First-principles data

CH2CHCHC adsorbed on Si/Ti-terminated C54-TiSi2(131) (axes a < b < c) by optB88-vdW//rev-vdW-DF2 (remark: the same calculation in rev-vdW-DF2 missed its lab check) → formation energy (against CH4(g) and H2(g)) 3.24 eV
decomposition of adsorbed SiH2Cl2 to adsorbed SiH2Cl and adsorbed Cl on silicon-terminated TaSi2(10-12) with 11.8 preadsorbed silicon atoms per square nanometer, slab cell with a surface area of 1.53 nm² by RPBE//rev-vdW-DF2 → reverse activation barrier from the separately adsorbed products 2.02 eV, energy of the transition state relative to the gas-phase reactant 1.14 eV
AlSb (aluminum antimonide) [F-43m], Gd at the Al position (GdAl), dopant-favourable growth limit, (Δμ_Gd, Δμ_Al) = (-2.35, 0) eV with respect to the elements by r2SCAN+rVV10 with HSE06 band edges (remark: the defect may not keep this charge in a larger cell; the guest's 4f shell is frozen; not checked against measurements) → formation energy with Fermi level at valence band top (charge -2) 6.14 eV
zinc-blende aluminum arsenide [F-43m], interstitial S (S_i) diffusion, path: the lowest for long-range travel, charge 0 by r2SCAN (remark: not checked against measurements) → lowest principal value of the saddle's elastic dipole less the ground state's orientation average (positive if it expands the crystal) -5.0 eV, middle principal value of the saddle's elastic dipole less the ground state's orientation average (positive if it expands the crystal) 4.1 eV, highest principal value of the saddle's elastic dipole less the ground state's orientation average (positive if it expands the crystal) 5.0 eV
interstitial oxygen near the interface between amorphous Al2O3 and bixbyite In2O3(001), 7.5 Å into the bixbyite In2O3 from interface 1, bonded to 1 In + 2 O at charge +2, bonded to 4 In at charge -2, Fermi level at the VBM of bixbyite In2O3, against O2 molecules by r2SCAN (remark: one site in one model; not checked against measurements) → formation energy (charge 0) 1.61 eV
the reaction CCCC* → CCC* + C* on Al/Ru-terminated RuAl(110) by harmonic transition-state theory on optB88-vdW//rev-vdW-DF2 (remark: the same calculation in rev-vdW-DF2 missed its lab check on barriers) → log10 of the forward rate constant in s⁻¹ (200 °C) -0.1, log10 of the forward rate constant in s⁻¹ (300 °C) 2.2, log10 of the forward rate constant in s⁻¹ (400 °C) 3.9, log10 of the backward rate constant in s⁻¹ (300 °C, per site at unit coverages) 0.9
4H-SiC [P63mc], Tc on Si's site, 4H polytype, charge +1, spin 1, on the quasi-cubic site of Si, about C3v symmetry, nucleus: C with 4 Si at 1.87 to 1.89 Å, 4.38 Å from the atom with the most spin, mean of 6 alike by HSE06 → principal ¹³C hyperfine value (smallest in size) 0.61 MHz, principal ¹³C hyperfine value (middle in size) 0.68 MHz, principal ¹³C hyperfine value (largest in size) 1.73 MHz, core-polarization part of the isotropic ¹³C hyperfine coupling -0.16 MHz
CO adsorbed on GaAs(100)-(2×2), ending in As-S pairs, coverage 0.78 per nm², intact by RPBE-D3//r2SCAN+rVV10 (remark: not checked against measurements; a bond of the surface opens) → adsorption energy (negative if bound) -0.17 eV
the transition state of the gas-phase ligand exchange IrF6 + Ga(CH3)3 → Ir(CH3)F5 + Ga(CH3)2F, quartet path, step 2 of 2 by ωB97X-D3(BJ) → Ga-F distance (bond that the reaction forms) 1.90 Å, Ga-F Mayer bond order (bond that the reaction forms) 0.54
Si(100)-(2×1), with one NH2 and one H on each dimer, and every NH2 on the same side of the row, band of the bend of SiH bonded to three Si (2 modes per cell) at the reacting site after the step N-H* + Hf(NEtMe)4 → N-Hf(NEtMe)3* + HNEtMe, 1.2 nm² cell by r2SCAN+rVV10 (remark: the product may have lower forms) → harmonic wavenumber (intensity-weighted mean) 608 cm-1, harmonic wavenumber with D in place of H 452 cm-1
aqueous-phase [Ti(C2O4)2(H2O)3], pentagonal bipyramidal, singlet, ligand bound by 4 carboxyl O; ligand, in any protonation state: oxalate by B3LYP-D4/C-PCM with no outer waters → O-H bond length of the most positive H 0.973 Å, zero-point energy 340.7 kJ/mol, coordination number of Ti 7
an adlayer of SiF on Ir(100), 1.19 nm² cell by rev-vdW-DF2 → work function (11.8 per nm²) 6.30 eV, mean Bader charge per adsorbate (11.8 per nm²) 1.23 e
monoclinic gallium(III) oxide, Na at the Ga position (NaGa), 6-coordinate Ga site, mean Ga–O bond length 2.00 Å, spin-only moments 0 μB (charge 0) and 1 μB (charge -1) by HISS (remark: a lower electronic state was found; one vibration describes it poorly; such values missed their lab check) → Huang Rhys factor (charge 0, from the geometry of charge -1) 34, effective phonon energy (charge 0, along the 0/-1 configuration coordinate) 99 meV, effective phonon energy (charge -1, along the 0/-1 configuration coordinate) 39 meV
rearranged form of bare β-Si3N4(0001), one impact of a neutral 35 eV Ar atom, incident along the normal, aimed at a point 0.1 Å from the highest Si atom, on a line that passes 0.10 Å from Si 0.6 Å below the top and 1.66 Å from N at the top, slab at 0 K, depths below the host's highest atom, negative above it by r2SCAN molecular dynamics (remark: one trajectory, not a mean) → gain in potential energy (at 50.3 fs) 21.91 eV, gain in potential energy (at 70.6 fs) 21.67 eV, gain in potential energy (at 90.8 fs) 18.68 eV, gain in potential energy (at 110 fs) 14.46 eV, gain in potential energy (at 151.1 fs) 11.65 eV, gain in potential energy (at 276.4 fs) 6.78 eV
polar orthorhombic (Pca21) Hf0.5Zr0.5O2 with Y on 6.25% of the cation sites and W on 3.12% of the cation sites, stress-free, one quasi-random Zr15Hf14Y2WO64 cell by r2SCAN+rVV10 (remark: not checked against measurements) → Hill bulk modulus 209 GPa, Hill shear modulus 109 GPa
Al(CH3)F2 adsorbed on Pt(111) by optB88-vdW//rev-vdW-DF2 (remark: the same calculation in rev-vdW-DF2 missed its lab check on binding energies; a bond is so stretched that an adsorbate may be little more than its pieces) → harmonic free energy of adsorption at 10 Pa (200 °C) -0.47 eV, harmonic free energy of adsorption at 10 Pa (300 °C) -0.21 eV, harmonic free energy of adsorption at 10 Pa (400 °C) 0.04 eV